reaction Ru(C6H6)(chd)(g) → Ru(s) + 2 C6H6(g) + H2(g), chd: 1,3-cyclohexadiene | optB88-vdW//rev-vdW-DF2 (remark: this method missed its lab check, putting depositions too far uphill) | ΔE<sub>rxn</sub> (electronic) -1.18 eV | Δ<sub>r</sub>G at 200 °C, p<sub>i</sub> = 1 bar for every gas -2.71 eV | Δ<sub>r</sub>G at 300 °C, p<sub>i</sub> = 1 bar for every gas -2.98 eV | Δ<sub>r</sub>G at 400 °C, p<sub>i</sub> = 1 bar for every gas -3.25 eV